Simulation summary

orthorhombic Y3Co2Ge7 (Cmmm), (101) face, no spin / DFT (r2SCAN) / work function Φ: 4.04 eV
tetragonal Er2Ni2Sn (P4/mbm) / DFT-PBEsol / heat of formation: -0.64 eV per atom
trigonal Bi2SbTe3 (P-3m1) / r2SCAN+rVV10, harmonic / DFT (r2SCAN) frequency of the lowest-lying period-doubling lattice mode (imaginary taken as negative): 10 1/cm / highest zone-centre mode frequency from r²SCAN, neglecting LO–TO splitting: 175 1/cm / frequency of the lowest-lying optic mode at the Brillouin-zone centre (r²SCAN, imaginary taken as negative): 15 1/cm / mean phonon wavenumber at the r²SCAN level: 85 1/cm / zero-point energy (ZPE) calculated with r2SCAN: 15.8 meV/atom / high-to-low edge ratio of the lowest-lying vibrational band gap at the r2SCAN level (1 if no gap opens): 1
hexagonal SrErCd4 (P6/mmm), wavelength: 633, thickness: 10 / r2SCAN, for the best-conducting or the mean polarisation (remark: above a zero of ε1 at 2.66 eV that is too damped to count) / lowest plasmon excitation energy (polarization-averaged or polarized along the best-conducting direction): 10.17 eV
trigonal Y3GeS2 (P-3m1) / DFT (r2SCAN) / electron-phonon resistivity at room temperature along the direction of highest conductivity: 36.81 μΩ·cm
double perovskite Sr2NiUO6 / HSEsol (remark: the magnetic order is undecided) / maximum local magnetic moment: 1.69 μ_B / spontaneous magnetization: 0.00 T
monoclinic Co6Zn5In (P2/m) / DFT (r2SCAN) (remark: the magnetic order is undecided) / net magnetization: 0.74 μ_B/atom
tetragonal AgCuAl2Te4 (I-4) / an independent-particle absorption spectrum (r2SCAN, shifted to HSE06's gap) / calculated absorption onset offset E_onset − E_g: 0.13 eV / birefringence at 589 nm: 0.033 / real refractive index (589 nm): 3.11
In2VO5 (Pna21) / r2SCAN+U / incompressibility: 185 GPa
cubic Co4Ga3Ge (Im-3m) / DFT (r2SCAN) / cell volume per atom: 11.7 Å^3/atom
FeSi-type OsSi (P213), temperature: 300, grain: 50, mass of: Os, mass: 101.1 / Boltzmann equation in r2SCAN, with Os's mass set to 101.1 / directionally averaged κ_L at room temperature from the r2SCAN phonon BTE with one element's mass altered: 19.77 W/m·K / maximum directional κ_L at room temperature from the r2SCAN phonon Boltzmann transport equation with one element's mass modified: 19.77 W/m·K / lattice thermal conductivity along the least conductive direction at room temperature (BTE, r2SCAN, one element's atomic mass modified): 19.77 W/m·K / κ_L,max/κ_L,min at room temperature (r²SCAN, BTE, mass of one element modified): 1.00 / mean phonon thermal conductivity of the isotopically pure crystal at room temperature from the Boltzmann transport equation in r2SCAN, with the mass of one element altered: 20.02 W/m·K / mean fractional linewidth ⟨Γ/ω⟩ at room temperature from the phonon BTE (r2SCAN, one element assigned a different mass): 0.51 %
pyrite-type MgSe2 / r2SCAN+rVV10 / κ_L along a at room temperature (BTE, r2SCAN): 7.40 W/m·K / lattice thermal conductivity along the b axis at room temperature (BTE, r2SCAN): 7.40 W/m·K / lattice thermal conductivity along [001] at room temperature obtained by solving the BTE with r2SCAN force constants: 7.40 W/m·K / phonon mean-free-path at a normalised accumulated thermal conductivity of 0.5 at room temperature (Peierls–Boltzmann equation, r²SCAN): 42.3 nm / isotopically pure average lattice thermal conductivity at room temperature (r2SCAN, BTE): 8.00 W/m·K / four-phonon contribution to the total scattering rate of heat-carrying phonons at room temperature (BTE, r2SCAN): 9.8 %
orthorhombic Zn2TaN3 (Cmc21) / the Bethe-Salpeter equation (on r2SCAN's bands) / lowest singlet exciton binding energy from the Bethe–Salpeter equation: 0.217 eV / ΔE_ST: 10.2 meV / oscillator strength of the first bright exciton along its strongest polarization direction: 0.5 per nm³ / total oscillator strength per unit volume of the lowest-energy bright exciton: 0.18 per nm³ / energy of the first non-dark singlet exciton relative to the lowest singlet: 0.000 meV / energy spacing from the lowest singlet (S_1) to the first bright excitonic state: 0.000 meV
tetragonal Sc5GeTe4 (I4/m) / the bands' velocities (r2SCAN, with PBEsol's spin-orbit correction) / r²SCAN intraband plasma frequency with spin-orbit coupling correction, if any: 3.31 eV
Sr2NiSi (Pmmn) / DFT (r2SCAN) / cell volume per atom: 26.9 Å^3/atom
SrAl2SiO3N2 (P212121) / strained cells' stresses (r2SCAN) / longitudinal elastic modulus (AMSET input): 218 GPa